First-principles data

The Mg_C–O_C pair in C (#227) (charge state -1, Cs symmetry) was studied in RPBE at r2SCAN's lattice, where its ⟨d(O–C)⟩ over 2 C neighbors of the defect O equals 1.432 angstrom.